AlMg2 (#12)
functional: DFT (r2SCAN)
number of electrons in occupied 3p states per Al atom: 2.8
EF-referenced center of mass of the occupied Al 3p partial DOS: -3.26 eV

BiY3 (#86)
functional: r2SCAN+rVV10
number of electrons in occupied 4d states per Y atom: 2.1
EF-referenced center of mass of the occupied Y 4d partial DOS: -1.30 eV
number of electrons in occupied 6s states per Bi atom: 1.6
EF-referenced center of mass of the occupied Bi 6s partial DOS: -11.49 eV
number of electrons in occupied 6p states per Bi atom: 3.8
EF-referenced center of mass of the occupied Bi 6p partial DOS: -3.19 eV

La4Rh3Si (Pmm2)
functional: DFT (r2SCAN)
number of electrons in occupied 5d states per La atom: 2.1
EF-referenced center of mass of the occupied La 5d partial DOS: -2.08 eV
number of electrons in occupied 4f states per La atom: 0.2
EF-referenced center of mass of the occupied La 4f partial DOS: -1.68 eV
number of electrons in occupied 4d states per Rh atom: 8.4
EF-referenced center of mass of the occupied Rh 4d partial DOS: -2.30 eV

Np3K4RbO12 (#139)
functional: r2SCAN+U
number of electrons in occupied 5f states per Np atom: 3.6
DOS-weighted average of E − E_VBM over occupied Np 5f states: -1.61 eV
number of electrons in occupied 2p states per O atom: 4.6
DOS-weighted average of E − E_VBM over occupied O 2p states: -2.12 eV

Pd2InBi (P4/mmm)
functional: DFT (r2SCAN)
number of electrons in occupied 4d states per Pd atom: 9.4
EF-referenced center of mass of the occupied Pd 4d partial DOS: -3.05 eV
number of electrons in occupied 5s states per In atom: 1.1
EF-referenced center of mass of the occupied In 5s partial DOS: -6.61 eV
number of electrons in occupied 5p states per In atom: 2.0
EF-referenced center of mass of the occupied In 5p partial DOS: -3.91 eV

Al4Rh5Sc (#123)
functional: DFT (r2SCAN)
number of electrons in occupied 3d states per Sc atom: 1.8
EF-referenced center of mass of the occupied Sc 3d partial DOS: -2.99 eV
number of electrons in occupied 4d states per Rh atom: 8.5
EF-referenced center of mass of the occupied Rh 4d partial DOS: -3.39 eV
number of electrons in occupied 3p states per Al atom: 2.1
EF-referenced center of mass of the occupied Al 3p partial DOS: -4.62 eV

Be3Co (#139)
functional: DFT (r2SCAN)
number of electrons in occupied 3d states per Co atom: 7.8
EF-referenced center of mass of the occupied Co 3d partial DOS: -2.63 eV

Au5Ba2Ge (#44)
functional: DFT (r2SCAN)
number of electrons in occupied 5p states per Ba atom: 6.0
EF-referenced center of mass of the occupied Ba 5p partial DOS: -14.20 eV
number of electrons in occupied 5d states per Au atom: 9.8
EF-referenced center of mass of the occupied Au 5d partial DOS: -4.65 eV
number of electrons in occupied 4s states per Ge atom: 1.7
EF-referenced center of mass of the occupied Ge 4s partial DOS: -9.00 eV

Tl2NaKO2 (#8)
functional: DFT (r2SCAN)
number of electrons in occupied 2p states per O atom: 5.0
DOS-weighted average of E − E_VBM over occupied O 2p states: -1.96 eV

Pt8Pd2Ru (#12)
functional: DFT (r2SCAN)
number of electrons in occupied 4d states per Ru atom: 7.0
EF-referenced center of mass of the occupied Ru 4d partial DOS: -3.15 eV
number of electrons in occupied 4d states per Pd atom: 9.2
EF-referenced center of mass of the occupied Pd 4d partial DOS: -2.81 eV
number of electrons in occupied 5d states per Pt atom: 8.9
EF-referenced center of mass of the occupied Pt 5d partial DOS: -3.45 eV

InCo4Sc5 (#123)
functional: DFT (r2SCAN)
number of electrons in occupied 3d states per Sc atom: 2.0
EF-referenced center of mass of the occupied Sc 3d partial DOS: -1.68 eV
number of electrons in occupied 3d states per Co atom: 7.9
EF-referenced center of mass of the occupied Co 3d partial DOS: -1.75 eV
number of electrons in occupied 5s states per In atom: 1.2
EF-referenced center of mass of the occupied In 5s partial DOS: -5.88 eV

Al2Ga2ScCa (#164)
functional: DFT (r2SCAN)
number of electrons in occupied 3p states per Al atom: 2.3
EF-referenced center of mass of the occupied Al 3p partial DOS: -3.38 eV

LuIrZn4 (F-43m)
functional: DFT (r2SCAN)
number of electrons in occupied 3d states per Zn atom: 9.9
DOS-weighted average of E − E_VBM over occupied Zn 3d states: -8.06 eV

BiFe2SnO6 (P1)
functional: r2SCAN+U
number of electrons in occupied 6s states per Bi atom: 1.8
DOS-weighted average of E − E_VBM over occupied Bi 6s states: -9.14 eV
number of electrons in occupied 6p states per Bi atom: 1.3
DOS-weighted average of E − E_VBM over occupied Bi 6p states: -5.04 eV
number of electrons in occupied 3d states per Fe atom: 5.9
DOS-weighted average of E − E_VBM over occupied Fe 3d states: -4.92 eV

TaGdCa2O6 (#7)
functional: DFT (r2SCAN)
number of electrons in occupied 5d states per Gd atom: 1.2
DOS-weighted average of E − E_VBM over occupied Gd 5d states: -2.25 eV
number of electrons in occupied 4f states per Gd atom: 7.1
DOS-weighted average of E − E_VBM over occupied Gd 4f states: -2.20 eV
number of electrons in occupied 5d states per Ta atom: 2.3
DOS-weighted average of E − E_VBM over occupied Ta 5d states: -3.21 eV

InZnCsAs2 (#12)
functional: r2SCAN+rVV10
number of electrons in occupied 5p states per In atom: 1.8
number of electrons in occupied 4s states per As atom: 1.7
DOS-weighted average of E − E_VBM over occupied As 4s states: -10.35 eV
number of electrons in occupied 4p states per As atom: 4.2
DOS-weighted average of E − E_VBM over occupied As 4p states: -2.30 eV